[GGA-PBEsol] Fe2Mn3Pt2Ni [#25], biaxial ε∥ = +1.5%, (001) plane: calculated band-gap energy = 0.00 eV
[SevenNet-0 (machine-learned potential)] Hg2Be3Se5 [#160]: V/N = 22.3 Å3/atom
[GGA-PBEsol] IrCo2NiGe4 [#6]: formation energy from the elements = -0.32 eV/atom
[HSE06+D3] helium [#229] (remark: doubtful: two programs disagree under rVV10): V/N = 12.9 Å3/atom
[HSE] LuFeSi [I4/mmm] (remark: doubtful: it relaxed to a cell whose proportions differ from the given one's by over 8%): formation energy from the elements = -0.53 eV/atom
[HSE] Ta3NbO10 [#1], +3% uniaxial strain parallel to [100]: calculated band-gap energy = 4.49 eV
[r²SCAN] SrSO3 [P21/m]: reciprocal of the direction-averaged inverse hole effective mass = 2.350 m0
[r²SCAN] K2PbZn2S4 [#12]: reciprocal of the direction-averaged inverse hole effective mass = 1.038 m0
[GGA-PBEsol] Nb4Ge3 [#139], lattice fixed to that of Nb4Sn3: average DOS within approximately ±0.2 eV of the Fermi level = 0.713 states/eV per atom
[r2SCAN+rVV10] WNb3S7Te [#6], biaxial ε∥ = -1.2%, (001) plane: average DOS within approximately ±0.4 eV of the Fermi level = 0.556 states/eV per atom, E(ε) − E(0) = 4.748 meV/atom, avg. in-plane stress (+ = tension) = -3.012 GPa
[vdW-DF-cx] CaHfN2 [P4/nmm]: formation energy from the elements = -1.82 eV/atom
[r²SCAN] Hf3ZrO8 [P-4m2]: V/N = 11.0 Å3/atom
[r²SCAN] Ag4Al3 [I4mm]: V/N = 16.6 Å3/atom
[HSE06+D3] alpha-O [C2/m], at 4.5 GPa: calculated band-gap energy = 3.36 eV
[r2SCAN+D3(BJ)] SrCaP4O8 [#8]: formation energy from the elements = -2.19 eV/atom
[r2SCAN+D3(BJ)] C12H4F4Cl2O2 [#2]: formation energy from the elements = -0.46 eV/atom
[r2SCAN+D3(BJ)] Sn3S3Se2Te [#156] (remark: doubtful: the average over energy may be far from the value at the Fermi level itself, and can even change the other way): average DOS within approximately ±0.2 eV of the Fermi level = 0.135 states/eV per atom
[PET-OMAD-S (machine-learned potential)] Cu2SnSiP4 [#82]: single-crystal elastic constant C44 = 30.09 GPa, Poisson's ratio νH in the Hill approximation = 0.387, longitudinal wave velocity of the polycrystalline aggregate = 5.212 km s⁻¹, transverse elastic wave velocity in the polycrystal = 2.238 km s⁻¹, θD from the mean sound velocity = 282.1 K
[PET-OMat-S (machine-learned potential)] PtVGeSi [#99]: softest optical mode frequency at q = 0 (negative if unstable) = 118.6 cm^-1
[GGA-PBEsol] CrNi6Sn [#123]: a = 3.590 Å, c lattice constant = 7.155 Å, ρ = 9.416 g/cm3, mean nearest-neighbor separation = 2.470 Å
[r2SCAN+D3(BJ)] C26H28N4O2 [#14] (remark: without LO-TO splitting): highest Γ-point phonon frequency = 3239 cm^-1
[GGA-PBEsol] Sr2Te3 [#2]: θD from the mean sound velocity = 153.0 K
[HSE] WMo2Ni [#166], lattice fixed to that of NbMo2Ni: calculated band-gap energy = 0.00 eV
[RS-DDH] Ca5Bi2O2 [#123], biaxial ε∥ = +3.6%, (001) plane: calculated band-gap energy = 1.42 eV
[evGW@r2SCAN] hafnium(IV) oxide [#205]: strong optical absorption onset E_onset at 10 μm⁻¹ = 7.080 eV, reflectance (589 nm) = 12.07 %, refractive index at 589 nm = 2.065, Im(ñ) at 589 nm = 0.000, refractive index at 193 nm = 2.606, Im(ñ) at 193 nm = 0.000 [measured: HfO2 (phase not stated): refractive index 1.95 (infrared)]
[GGA-PBEsol] MnFeSi2 [#225]: V/N = 10.4 Å3/atom
[r²SCAN] SnGe3 [#156]: V/N = 25.8 Å3/atom
[BEEF-vdW] Pd5ZnSb [#123]: formation energy from the elements = -0.39 eV/atom
[rev-vdW-DF2] ZrSn2Se3S3 [#146]: V/N = 24.9 Å3/atom
[SevenNet-0 (machine-learned potential)] BaSrZrTaO6 [#131]: transverse elastic wave velocity in the polycrystal = 3.190 km s⁻¹, θD from the mean sound velocity = 435.9 K
[HSE03] Li4Sr4As3P [#6], at p = 2 GPa: calculated direct band gap = 1.497 eV
[HSE12] C7H8Te [#4], lattice fixed to that of C7H8Se: calculated direct band gap = 3.825 eV